Within r²SCAN, an O atom (bonded to 2 In and 1 Zn; 2.52 Å from the defect) at interstitial H (charge -1; as a hydroxyl; nearest metals Zn at 2.4 Å, Ga at 2.5 Å, In at 2.6 Å, In at 2.7 Å and Zn at 3.0 Å) in a-InGaZnO4 (cooling rate 3 K/ps) (remark: such values missed their lab check; a learned potential made the glass; it may ionize in a larger cell; metals trap two of the electrons, and in HSE06 such forms are almost never as stable as charge +1; includes a lasting rearrangement of the glass) is found to have a ¹⁷O quadrupolar coupling constant C_Q of 4.17 MHz and an asymmetry ηQ of the quadrupole coupling tensor of 0.76.